[DFT-HSE06] diamond cubic Si (Fd-3m), Au on Si's site next to Ga on Si's site, charge +1, spin 1/2, about Cs symmetry, nucleus: Si with 4 Si at 2.33 to 2.36 Å, 6.14 Å from the atom with the most spin, mean of 2 alike (remark: the isotropic part lacks core polarization): isotropic ²⁹Si hyperfine coupling a = -8.22 MHz, axial ²⁹Si hyperfine coupling b (A∥ = a + 2b) = -4.10 MHz
[DD-PBE0 on HSE06 geometries] beta-Si3N4, Al_Si–Al_Si pair, charge -1, spin 1/2, about Cs symmetry, nucleus: Si with 4 N at 1.69 to 1.75 Å, 4.4 Å from the atom with the most spin, mean of 2 alike (remark: the isotropic part lacks core polarization): isotropic ²⁹Si hyperfine coupling a = 0.80 MHz, axial ²⁹Si hyperfine coupling b (A∥ = a + 2b) = -0.15 MHz
[r2SCAN on HSE06 geometries] Hf1 O4 Si1 (I4_1/amd, No. 141), Si_Hf–Ti_Hf pair, charge -1, spin 1/2, about Cs symmetry, nucleus: Si with 5 O at 1.69 to 1.94 Å and 1 Si at 2.55 Å, part of the defect, 3.31 Å from the atom with the most spin (remark: the isotropic part lacks core polarization): isotropic ²⁹Si hyperfine coupling a = -4.01 MHz, axial ²⁹Si hyperfine coupling b (A∥ = a + 2b) = -0.82 MHz
[DFT-HSE06] 4H-SiC, complex of substitutional F on the C site and substitutional vanadium on the Si site, 4H polytype, charge +1, spin 3/2, on the hexagonal site of C and the quasi-cubic site of Si, about C1 symmetry, nucleus: Si with 4 C at 1.85 to 1.89 Å, 3.08 Å from the atom with the most spin (remark: this charge is never the stable one; a state with opposed spins is lower; the ground state is unsure; the isotropic part lacks core polarization): isotropic ²⁹Si hyperfine coupling a = -19.9 MHz, axial ²⁹Si hyperfine coupling b (A∥ = a + 2b) = -0.71 MHz
[DD-PBE0 on HSE06 geometries] wurtzite AlN (P63mc), Si on Al's site next to interstitial N, charge -1, spin 1/2, about C1 symmetry, nucleus: Si with 4 N at 1.71 to 1.85 Å, part of the defect and with the most spin (remark: this charge is never the stable one; the isotropic part lacks core polarization): isotropic ²⁹Si hyperfine coupling a = -333 MHz, axial ²⁹Si hyperfine coupling b (A∥ = a + 2b) = -29.4 MHz
[DFT-HSE06] α-quartz SiO2, Cd_Si, charge +2, spin 2, about C2 symmetry, nucleus: Si with 4 O at 1.60 to 1.63 Å, 3.44 Å from the atom with the most spin, mean of 2 alike (remark: a lower, rearranged state exists; the ground state is unsure; the isotropic part lacks core polarization): isotropic ²⁹Si hyperfine coupling a = 0.95 MHz, axial ²⁹Si hyperfine coupling b (A∥ = a + 2b) = -0.15 MHz
[DD-PBE0 on HSE06 geometries] zinc-blende SiGe (F-43m), Y on Si's site, an ordered alloy, charge 0, spin 1/2, about Cs symmetry, nucleus: Si with 4 Ge at 2.39 to 2.40 Å, 5.5 Å from the atom with the most spin, mean of 3 alike (remark: sensitive to the k-mesh; rough, as it's sensitive to the k-mesh; the isotropic part lacks core polarization): isotropic ²⁹Si hyperfine coupling a = -20.8 MHz, axial ²⁹Si hyperfine coupling b (A∥ = a + 2b) = -3.32 MHz
[DFT-HSE06] monoclinic ZrO2 (P21/c), Si on Zr's site next to Y on Zr's site, charge 0, spin 1/2, about C1 symmetry, nucleus: Si with 4 O at 1.63 to 1.69 Å, part of the defect, 3.23 Å from the atom with the most spin (remark: a lower, rearranged state exists; the isotropic part lacks core polarization): isotropic ²⁹Si hyperfine coupling a = 0.77 MHz, axial ²⁹Si hyperfine coupling b (A∥ = a + 2b) = -0.28 MHz